ωB97M-V//ωB97X-D3(BJ) gives dissociative electron attachment to gas-phase MoCl2I yielding I⁻ and MoCl2 (remark: not checked against measurements) a 0 K thermochemical limit for the reaction of -0.43 eV. r²SCAN gives interstitial C at the coincidence interface of tetragonal MoSi2(110) with Ta-terminated WC-type TaN(0001) (one solute atom per 0.71 nm², matched at 4:9 surface cells, rotated by 0.1°, TaN strained by 2.8% and 2.5%) (remark: not checked against measurements; an idealized interface, with no sites tried inside the TaN; a lower, rearranged form isn't counted; the host has moments that may be an artifact; the conductor would break within itself first) a free-surface segregation energy (interstitial, bulk MoSi2 reference, solute on the TaN fracture face, negative = binding) of -5.44 eV. DFT-LDA gives tetragonal (P42/nmc) HfO2 with Ca on 6.25% of the cation sites and compensating vacancies on 3.12% of the O sites (clamped to the polar phase's (111) plane at 0% biaxial strain, in its own lowest orientation, one quasi-random Hf30Ca2O62 cell) (remark: not checked against measurements; the tetragonal cell is distorted, and is tetragonal only on average) a min(a_pc, b_pc, c_pc) of 5.046 Å, an intermediate edge length of the pseudocubic cell of 5.066 Å and a longest pseudocubic lattice parameter of 5.095 Å. ωB97M-V without VV10//ωB97X-D3(BJ) predicts that gaseous HfCl2(NEt2) (name: dichloro(diethylamido)hafnium) has a total dipole moment of 3.67 D. transition-state theory on r2SCAN+rVV10 gives the ligand transfer F* + SiHCl(CH3)2 → H* + SiFCl(CH3)2, which hands H to a top Al atom (originally bonded to 2 O and 2 F) on amorphous Al2O3 with 7.2 F/nm² (1.11 nm² surface cell) (remark: this method missed its lab check on barriers; one patch of a glass that a learned potential made; the barrier may be largely the molecule's release from another site; the surface is metastable, as it has a lower form) a log10 of the reaction rate per free site (s⁻¹) from the gas at 1 Torr and 150 °C of -4.6, a log10 of the reaction rate per free site (s⁻¹) from the gas at 1 Torr and 250 °C of -3.7, a log10 of the reaction rate per free site (s⁻¹) from the gas at 1 Torr and 350 °C of -3.1, a log10 of the rate constant (s⁻¹) from the adsorbed state at 150 °C of -1.7, a log10 of the rate constant (s⁻¹) from the adsorbed state at 250 °C of 1.0 and a log10 of the rate constant (s⁻¹) from the adsorbed state at 350 °C of 2.8. rev-vdW-DF2//r2SCAN+rVV10 gives H2O* on bixbyite Y2O3(111) fluorinated with 3.1 bridging F per nm² (molecularly adsorbed at 0.52 per nm²) (remark: not checked against measurements) an adsorption energy, negative when adsorption is favourable of -1.01 eV. HSE06 on r2SCAN geometries predicts that an O atom (bonded to 1 In, 1 Ga and 1 Zn; 3.20 Å from the defect) at an O vacancy holding one H (charge -1; as H on metal; the missing O was bonded to 1 Ga and 3 Zn; nearest metals Ga at 1.7 Å, Zn at 1.8 Å, Zn at 2.1 Å, Ga at 3.7 Å and In at 3.7 Å) in low-density a-InGaZnO4 (ρ = 4.75 g/cm³) (remark: such values missed their lab check; a learned potential made the glass; it may ionize in a larger cell; metals trap two of the electrons, and in HSE06 such forms are almost never as stable as charge +1) has a nuclear quadrupole coupling constant C_Q of ¹⁷O of 5.56 MHz. rev-vdW-DF2 gives Fe_Se in free-standing monolayer 2H-MoSe2 (remark: such values missed their lab check) a (0/1+) charge transition level above the VBM of 0.49 eV, a (0/1+) charge transition level below the CBM of 1.00 eV, an ε(+1/0) vs. vacuum of -5.04 eV, a (1−/0) charge transition level above the VBM of 1.38 eV, a (1−/0) charge transition level below the CBM of 0.11 eV and an ε(0/-1) vs. vacuum of -4.15 eV.